Calculated properties

MgSn2Sb2 (space group Cmc21); OFR2; calculated band gap: 0.00 eV
HfTiNi2Si2 (space group Amm2); DFT-HSE06; calculated band gap: 0.00 eV